DFT results

Compound & Space group & Theory & Remark & Energy relative to the composition-weighted average of SnWS3Se and SnReS3Se in their C2/m forms [meV atom⁻¹] \\
\hline
WReSn2S6Se2 & Cm & vdW-DF & doubtful: it includes the strain energy of another functional's geometry & 0.524 \\